First-principles data

Q: What does r²SCAN molecular dynamics give for the recoil ejection of Au from the surface of bare Au(111) (kick along the outward normal to the Au atom, which has 9 Au-Au bonds to the surface and is outermost, 0.87 nm² cell at 0 K, one trajectory after a recoil of 4.587 eV)?
A: The local magnetic moment in the atomic spheres of the Au at 24.65 fs is 0.00 μ_B, the local magnetic moment in the atomic spheres of the Au at 51.46 fs is 0.00 μ_B, the local magnetic moment in the atomic spheres of the Au at 75.64 fs is 0.00 μ_B, the local magnetic moment in the atomic spheres of the Au at 108.41 fs is 0.00 μ_B, the local magnetic moment in the atomic spheres of the Au at 144.41 fs is 0.00 μ_B and the local magnetic moment in the atomic spheres of the Au at 192.41 fs is 0.00 μ_B.